With HSE06, we obtain for a (100)-oriented tetragonal yttrium sulfide fluoride surface (14.9 Å thick film) an E_surf of 0.74 J/m^2.

With optB88-vdW, we obtain for a (110)-oriented ordered Hf0.2Ti0.8C surface (I4/mmm, No. 139) (8.7 Å thick film) (remark: doubtful: it includes the strain energy of another functional's geometry) an E_surf of 1.89 J/m^2.